Simulation summary

Task: estimate the PBEsol+DMFT result for MgYCo4 (F-43m).
Answer: largest lasting moment of a d shell in the paramagnet 0.586 μB, largest instantaneous moment of a d shell 1.527 μB and mass enhancement of the quasiparticles 2.045

Task: estimate the PBEsol+DMFT result for IrNi5 (P-62m).
Answer: largest lasting moment of a d shell in the paramagnet 0.287 μB, largest instantaneous moment of a d shell 1.060 μB and mass enhancement of the quasiparticles 1.753

Task: estimate the PBEsol+DMFT result for YRh4NiGa2 (P4/mmm).
Answer: largest lasting moment of a d shell in the paramagnet 0.648 μB and largest instantaneous moment of a d shell 1.190 μB

Q: What does PBEsol+DMFT give for a neutral vacant Au site in NiAu3As8 (R-3) (24 atoms/cell)?
A: The largest lasting moment of a d shell in the paramagnet is 0.092 μB and the largest instantaneous moment of a d shell is 1.034 μB.

Task: estimate the PBEsol+DMFT result for a neutral interstitial H atom in CaFeO3 (Pnma) (40 atoms/cell).
Answer: largest lasting moment of a d shell in the paramagnet 4.049 μB and largest instantaneous moment of a d shell 4.167 μB

Task: estimate the PBEsol+DMFT result for CrPt5 (P4/mmm).
Answer: largest lasting moment of a d shell in the paramagnet 2.913 μB and largest instantaneous moment of a d shell 3.307 μB

Q: What does PBEsol+DMFT give for ScRhNi4 (F-43m)?
A: The largest lasting moment of a d shell in the paramagnet is 0.231 μB and the largest instantaneous moment of a d shell is 1.203 μB.

Q: What does PBEsol+DMFT give for an Al substitutional on Co (site 4 of 4) in MnFe2Co2 (P3m1) (25% Al doping)?
A: The largest lasting moment of a d shell in the paramagnet is 1.035 μB and the largest instantaneous moment of a d shell is 2.158 μB.

Q: What does PBEsol+DMFT give for a (1 1 0)-oriented surface of TiMnFeCo (F-43m) (4.0 Å thin film)?
A: The largest lasting moment of a d shell in the paramagnet is 3.578 μB and the largest instantaneous moment of a d shell is 3.724 μB.

Q: What does PBEsol+DMFT give for Hf2VN3 (P-3m1)?
A: The largest lasting moment of a d shell in the paramagnet is 1.722 μB and the largest instantaneous moment of a d shell is 2.306 μB.

Task: estimate the PBEsol+DMFT result for an atomically thin sheet of MnS2 (R-3m) (1L nanosheet).
Answer: largest lasting moment of a d shell in the paramagnet 2.794 μB and largest instantaneous moment of a d shell 3.090 μB

Task: estimate the PBEsol+DMFT result for a (1 0 0)-oriented surface of NbFeNi2 (I4/mmm) (7.2 Å thin film).
Answer: largest lasting moment of a d shell in the paramagnet 2.544 μB and largest instantaneous moment of a d shell 2.743 μB